First-principles data

C vacancy near the interface of SiO2 on 4H-SiC(11-20), 6.8 Å into the 4H-SiC from interface 2, at a site bonded to 4 Si by HSE06 (remark: one site in one model; a metastable level; this method missed its lab check) => vertical transition level for charge 0 to -1 above the VBM of 4H-SiC 3.33 eV, reorganization energy in the final charge state, q = 0 → -1 0.53 eV, vertical transition level for charge -1 to 0 above the VBM of 4H-SiC 2.15 eV, reorganization energy in the final charge state, q = -1 → 0 0.65 eV, ΔQ (0/-1) 2.9 amu^½ Å